{"compound": "ZnPbSn2S2Se2", "space_group": "P2/m, monoclinic", "method": "PET-OMAD-S (machine-learned potential)", "remark": "doubtful: the cell and its end members may not have kept one structure", "enthalpy of mixing ΔH_mix from the P2/m end members PbSnSSe and ZnSnSSe [meV per atom]": 54.43}